Task: estimate the DD-PBE0 on HSE06 geometries result for the Mg–Mg complex (Mg_{Si}–Mg_{Si}) in 4H-silicon carbide (No. 186) (4H polytype, charge -1, spin 3/2, on the hexagonal site of Si and the quasi-cubic site of Si, about C1 symmetry, nucleus: C with 3 Si at 1.85 to 1.87 Å and 1 Mg at 2.17 Å, 3.52 Å from the atom with the most spin).
Answer: A_iso(¹³C) 12.6 MHz, dipolar part of the ¹³C hyperfine interaction, (A∥ − A_iso)/2 15.9 MHz and net spin within the atom's Voronoi cell 0.499 electrons

Task: estimate the PBEsol on HSE06 geometries result for the Be–vacancy complex (Be_{C}–v_{C}) in carbon (C) (No. 227) (charge -3, spin 1/2, about Cs symmetry, nucleus: C with 4 C at 1.54 to 1.55 Å, 2.47 Å from the atom with the most spin, mean of 4 alike) (remark: not a gapped ground state in this method).
Answer: A_iso(¹³C) 14.5 MHz, dipolar part of the ¹³C hyperfine interaction, (A∥ − A_iso)/2 2.08 MHz and net spin within the atom's Voronoi cell 0.016 electrons

Q: What does HSE06 give for the C–C complex (C_{O}–C_{O}) in monoclinic zirconia (charge +1, spin 1/2, on the O site with 3 Zr at a mean 2.09 Å and the O site with 3 Zr at a mean 2.09 Å, about C1 symmetry, nucleus: C with 1 C at 1.29 Å and 3 Zr at 2.24 to 2.69 Å, part of the defect, 1.29 Å from the atom with the most spin)?
A: The A_iso(¹³C) is 6.33 MHz, the dipolar part of the ¹³C hyperfine interaction, (A∥ − A_iso)/2 is 21.7 MHz, the net spin within the atom's Voronoi cell is 0.238 electrons, the atomic s spin population ρs (PAW sphere) is 0.004 electrons and the atomic p spin population ρp (PAW sphere) is 0.103 electrons.